Simulation summary

DFT-r2SCAN predicts that MnFe5Si2 in P4/mmm, #123 has a magnetic moment of 0.0 Bohr magnetons per atom.
DFT (LDA) gives VO2F in Cc a magnetic moment of 0.0 Bohr magnetons per atom.
DFT-PBEsol predicts that PtCu4Zn2 in Immm, #71 has a magnetic moment of 0.0 Bohr magnetons per atom.
DFT-r2SCAN predicts that Ca3Sc4Al5 in P4/mmm, #123 has a magnetic moment of 0.0 Bohr magnetons per atom.
r²SCAN+rVV10 predicts that HgPdCl6 in P-31c, #163 has a magnetic moment of 0.0 Bohr magnetons per atom.
r²SCAN+rVV10 predicts that Hg2P2O7·2H2O in P-1 has a magnetic moment of 0.0 Bohr magnetons per atom.
r²SCAN+rVV10 predicts that AuVO3 in C2/m, #12 has a magnetic moment of 0.0 Bohr magnetons per atom.
r²SCAN+D4 predicts that AuSbTe in P3m1 has a magnetic moment of 0.0 Bohr magnetons per atom.
DFT-PBEsol gives OsReO6 in P4/mmm a magnetic moment of 0.0 Bohr magnetons per atom.
DFT-r2SCAN gives WAsSe in C2/m, #12 a magnetic moment of 0.0 Bohr magnetons per atom.
DFT-r2SCAN gives Li2GeN2 in P-3m1, #164 a magnetic moment of 0.0 Bohr magnetons per atom.
DFT-r2SCAN gives ZnGaON in P3m1, #156 a magnetic moment of 0.0 Bohr magnetons per atom.
r²SCAN+rVV10 gives alpha-tellurium dioxide in P41212, #92 a magnetic moment of 0.0 Bohr magnetons per atom.
DFT-r2SCAN predicts that K2GaSbSe4 in C2, #5 has a magnetic moment of 0.0 Bohr magnetons per atom.
r²SCAN+rVV10 gives Hg2SnCl6 in I-4, #82 a magnetic moment of 0.0 Bohr magnetons per atom.
DFT-r2SCAN predicts that zinc-blende beryllium oxide has a magnetic moment of 0.0 Bohr magnetons per atom.
DFT-HSE06 gives Na2Sn2O3 in R32 a magnetic moment of 0.0 Bohr magnetons per atom.
DFT-r2SCAN gives TaBi2 in C2/m, #12 a magnetic moment of 0.0 Bohr magnetons per atom.
DFT-r2SCAN predicts that (H3O)PbI3 in P63 has a magnetic moment of 0.0 Bohr magnetons per atom.
DFT-r2SCAN gives YbRh2P2 in I4/mmm a magnetic moment of 0.0 Bohr magnetons per atom.
DFT-r2SCAN predicts that Pd3SnPo in P-6m2, #187 has a magnetic moment of 0.0 Bohr magnetons per atom.
r²SCAN+rVV10 gives Cs3BiO4 in Pmmn, #59 a magnetic moment of 0.0 Bohr magnetons per atom.
DFT-r2SCAN gives LuInF6 in R-3 a magnetic moment of 0.0 Bohr magnetons per atom.
DFT-r2SCAN predicts that Ti5Sn3Se in P63/mcm, #193 has a magnetic moment of 0.0 Bohr magnetons per atom.
DFT-r2SCAN predicts that HgZnF3 in P-31m has a magnetic moment of 0.0 Bohr magnetons per atom.
rev-vdW-DF2 gives ordered Sn0.5Ge0.5I2 in Pmm2, #25 a magnetic moment of 0.0 Bohr magnetons per atom.
DFT-r2SCAN gives Er2LuHg6 in P-3m1, #164 (remark: 4f moments left out) a magnetic moment of 0.0 Bohr magnetons per atom.
r²SCAN+rVV10 gives Rb2Pt3Se4 in Fmmm, #69 a magnetic moment of 0.0 Bohr magnetons per atom.
DFT-r2SCAN gives ZrCu2Be3 in R3m, #160 a magnetic moment of 0.0 Bohr magnetons per atom.
r²SCAN+rVV10 gives BeCN2 in P1, #1 a magnetic moment of 0.0 Bohr magnetons per atom.
DFT-r2SCAN predicts that ZrMo5Tc6 in P4/mmm, #123 has a magnetic moment of 0.0 Bohr magnetons per atom.
DFT-r2SCAN gives Sr3SnTe4 in I4/mmm, #139 a magnetic moment of 0.0 Bohr magnetons per atom.